Calculated properties

crystal, symmetry, case, experimental value, theory, remark, result
TaAsO5, P4/n, -, -, LDA, -, conduction-band effective mass 0.65 m0
2H-tungsten disulphide, P63/mmc, uniaxial strain ε = +3% along [11-20], unstrained WS2 (P63/mmc): band gap = 1.3 eV (approximate), r2SCAN+D3(BJ), -, calculated band-gap energy 1.02 eV
TaNbW2C2, Pm, -, -, PBEsol, without LO-TO splitting, top zone-centre optical mode 705 1/cm
NiCuAg2, C2/m, -, -, EAM (force field), -, highest zone-center phonon frequency of the computed cell 226.0 1/cm; mixing energy relative to NiCu3 and NiAg3 in the R-3m structure 62.42 meV/atom
Li2TeI3Br3, Cm, -, -, r2SCAN+D3(BJ), doubtful, conduction-band effective mass 0.84 m0
MgY3C, Pm-3m, -, -, r2SCAN-L, -, average volume per atom 24.5 Å³/atom
SrB2PtO6, R-3, at 4 GPa, -, PBEsol, -, average volume per atom 11.1 Å³/atom
NbNi, P4/mmm, -, "NbNi (phase not stated): formation enthalpy = -45.2 kJ/mol, or -0.234 eV/atom", AM05, -, ΔHf -0.14 eV atom⁻¹